Simulation summary

amorphous In-Zn oxide (In:Zn = 2:1), In atom (with a share of the trapped electrons; neighbours O at 2.14, 2.23 and 2.45 Å; H at 1.97 Å; nearest metal In at 3.24 Å; 1.52 Å from the defect) at an O vacancy with one H 3.1 Å away (charge -1; as H on metal; the missing O was bonded to 3 In; the metals nearest to the vacant site are In at 1.5 Å, In at 2.1 Å, In at 2.4 Å, Zn at 2.4 Å and In at 3.6 Å)
functional: LAK on r2SCAN geometries
remark: such values missed their lab check, which had only other elements; a learned potential made the glass; it may ionize in a larger cell; metals trap two of the electrons, and in HSE06 such forms are almost never as stable as charge +1; includes a lasting rearrangement of the glass
¹¹⁵In quadrupolar coupling constant C_Q: 189 MHz
ηQ: 0.64

orthorhombic zirconium disilicide (ZrSi₂) (space group Cmcm), Ir diffusion by exchange with a vacancy, on Zr's site, paired with a Zr vacancy, axes c < a < b
functional: RPBE on r2SCAN geometries
remark: not checked against measurements
solute–vacancy binding energy (positive = attractive): 0.22 eV

Cl_S + Cl_S defect pair, side by side in one S plane, in free-standing 1L 2H-MoS₂
functional: rev-vdW-DF2
remark: a lower bound, as the guest's own compounds aren't counted; not checked against measurements
formation energy in charge state 0, Mo-rich conditions, with Cl in equilibrium with Cl₂ gas: -0.68 eV
formation energy in charge state 0, S-rich conditions, with Cl in equilibrium with Cl₂ gas: 1.99 eV

cubic ordered AlSb₀.₁₂₅As₀.₈₇₅ (space group F4̄3m), Auᵢ, ordered alloy, under the most favorable growth conditions for the defect, Δμ_Au = -0.37 eV relative to the elemental phase
functional: r2SCAN with HSE06 band edges
remark: a lower state may be missing; the defect may not keep this charge in a larger cell; not checked against measurements
formation energy at the VBM for charge state +3: 2.34 eV

adsorbed tantalum cluster of 2 atoms on single-layer MoTe₂, most stable configuration found, no reaction with the surface
functional: r2SCAN+rVV10
remark: this method missed its lab check
E_f/atom, referenced to the bulk metal: 4.77 eV
mean adsorption energy per atom relative to free atoms (positive = exothermic): 3.53 eV

ZrSiO4 (space group I41/amd), Al on Si's site next to N on O's site, in its lowest form at each charge
functional: HSE06
remark: the supercell may bias an open shell's anisotropy; not checked against measurements
formation energy shift per percent of tensile biaxial (001) strain, q = +3, at EF = EV: -185 meV/%
dE_f/dε for uniaxial stress ∥ [100] (ε > 0 in tension, q = +3, EF = E_VBM, min. over orientations): -108 meV/%
max. dE_f/dε over orientations (uniaxial stress ∥ [100], tensile ε > 0, q = +3, EF = E_VBM): -69 meV/%

TiSi2 (space group Cmcm), dissolved W, rich limits set by the pure elements or spontaneous vacancies, ignoring other compounds
functional: PBEsol on r2SCAN geometries
remark: the same calculation in r2SCAN missed its lab check; this route is in doubt
Q (V_Ti mechanism, equilibrium, Ti-rich, from the most stable site): 9.15 eV
equilibrium activation energy for diffusion by the Ti vacancy mechanism, relative to its most stable site (Si-rich limit): 6.29 eV

polar Pca2₁ phase of Hf₀.₅Zr₀.₅O₂ with 12.5 cat.% Y and compensating vacancies on 3.12% of O sites, (001) film, 0% biaxial strain, one Hf₁₄Zr₁₄Y₄O₆₂ SQS
functional: r2SCAN+rVV10
mean polar displacement of the anions from their fluorite sites: 0.236 Å